formula, space group, method, remark, mean electron mass [electron masses]
orthorhombic CdClI₃Rb₂, Immm, LDA, -, 0.42
Ba3MgO4, Pm-3m, r2SCAN+D4, -, 0.30
orthorhombic Cd₂InLiSe₂Te₂, Fmm2, optB88-vdW, -, 0.11
monoclinic FO₃SeTl, P2₁/m, LDA, -, 0.71
Na2MgGeTe4, I-42m, r2SCAN, -, 0.31
orthorhombic AlAs₂In₃Sb₂, Cmm2, r2SCAN, doubtful: the gap is so narrow that the bands may be inverted, 0.03
PbMg2ZnSe4, Pm, BEEF-vdW, -, 0.27
rhombohedral IrKSe₂, R-3m, WC, -, 0.30
rhombohedral BaBi₂Mg₂O₈, R-3, N12, -, 0.35
monoclinic As₂MgO₆, C2/m, N12, -, 0.48
Ag2Ga2SeTe3, C2, r2SCAN, -, 0.08
CuAgZnGeS4, I-4, PBEsol, -, 0.09
CsRbY2Se4, P-6m2, mBJ, -, 0.65
monoclinic Br₄LiY, C2/m, rVV10, doubtful, 0.98
rhombohedral Al₂InN₄Sc, R3m, revTPSS, -, 0.57
monoclinic Ac₄N₂O₃, C2/m, AM05, doubtful, 0.95